Ca1 Mg30 Ni1 O32 (space group No. 123) by r²SCAN+U → abs(C_Q) for Ni 3.78 MHz, Ni NQR frequency ν_NQR (highest line) 1.89 MHz
Bi4 Cu1 La2 Ni1 (space group No. 115) by r²SCAN+rVV10 → abs(C_Q) for Cu 1.70 MHz, Cu NQR frequency ν_NQR (highest line) 0.849 MHz